Computed values

We ran RPBE//r2SCAN+rVV10 on the reaction O-H* + O-Al(acac)2* → (O)2Al(acac)* + Hacac (later ligand exchange; following O-H* + Al(acac)3 → O-Al(acac)2* + Hacac; the grafted Al is bonded to one O and two OH of the surface) on hydroxylated α-Al2O3(0001), with 15.3 bridging OH per nm² (1.37 nm² cell) (remark: r2SCAN+rVV10 missed its lab check on barriers) and found that its energy barrier is 1.04 eV and its reverse energy barrier from the product state before desorption is 0.33 eV.

We ran HISS on a Ga vacancy near the SiO₂/Al₀.₂₅Ga₀.₇₅N interface, polar faces (interface 1 (SiO₂ against metal-polar (0001) Al₀.₂₅Ga₀.₇₅N), 5.8 Å into Al₀.₂₅Ga₀.₇₅N, bonded to 4 N) (remark: one site in one model; a broken-symmetry spin state; the same calculation in HSE06 missed its lab check) and found that its effective U for charge state 0 is 0.49 eV.

When a surface Zn atom (bonded to 3 O, and to Cl of the adsorbate; 1.1 Å below the adsorbate-free surface's top heavy atom; one of 3 alike) beside reacted SiMe3Cl (split into C3H9FSi (with F from the slab, with no bond to the surface) and Cl (on Zn)) on fluorinated wurtzite ZnO(0001), with 5.6 bridging F per nm² (θ = 0.92 nm⁻²) is calculated with PBEsol ΔSCF on r2SCAN+rVV10 geometries (remark: its lab check passed, but had no case like this; the slab has an unscreened polarization field; the slab's own field lowers the top's lines by roughly 0.2 eV against the substrate's; other products may be lower), the Zn 2p3/2 binding energy shift relative to the substrate peak is 0.46 eV.

We ran r2SCAN+rVV10 on r2SCAN geometries on an extra Co atom in amorphous Y2Si2O7 (charge -1, Fermi level at mid-gap, mean over cells' lowest sites) (remark: not checked against measurements; a learned potential made the glass; the glass settled further in some cells) and found that its solution energy referenced to bulk Co is 3.67 eV and its solution energy referenced to the isolated Co atom is -1.22 eV.

When the gas-phase ligand-exchange reaction HfHCl₃ + SiH₄ → HfH₂Cl₂ + SiH₃Cl is calculated with ωB97X-D3(BJ), the r_Hf–H (new bond in product 1) is 1.84 angstrom, the Mayer bond order between the newly bonded Hf and H atoms in the first product is 0.97, the Hirshfeld charge of Hf in the first product is 0.69 e, the newly formed Si–Cl bond distance in product 2 is 2.05 angstrom, the Mayer's bond order for the new silicon-chlorine bond in the second-listed product is 1.13 and the Hirshfeld charge on Si in the second product is 0.34 e.

We ran DFT-HSE06 on interstitial O near the interface of amorphous Al2O3 on amorphous In3GaZn2O8 (0.3 Å into the amorphous Al2O3 from interface 1, bonded to 3 Al at charge 0, bonded to 3 Al + 1 In at charge -2) (remark: one site in one model; a metastable level; the defect moves or rebonds away from this site; its depth differs with its charge; this method missed its lab check; includes rebonding) and found that its 1D configuration coordinate offset ΔQ, charge states -1/-2 is 17.0 amu^½ Å.

When ZrO₂:(Mg,Mo) in the polar Pca2₁ phase, on 6.25% and 6.25% of cation sites respectively (stress-free, one Zr₂₈Mg₂Mo₂O₆₄ SQS, monodomain, 1 = long axis, 3 = polarization direction with fluorite as the nonpolar reference) is calculated with r2SCAN+rVV10 (remark: not checked against measurements), the piezoelectric charge coefficient (d33) is -3.0 pm/V, the piezoelectric charge coefficient (d31) is -6.6 pm/V, the piezoelectric charge coefficient (d32) is -3.1 pm/V, the piezoelectric charge coefficient (d15) is -4.8 pm/V, the piezoelectric charge coefficient (d24) is 9.9 pm/V and the piezoelectric strain coefficient d33,f of a laterally clamped film, along c is -5.54 pm/V.

When Si/Ce co-substituted HfO₂ (monoclinic, P21/c) with cation fractions of 3.12% and 3.12%, respectively (no applied stress, one SQS realization with cell contents Hf₃₀SiCeO₆₄) is calculated with DFT (LDA) (remark: not checked against measurements), the ΔE relative to the polar Pca2_1 phase is -40.4 meV per formula unit.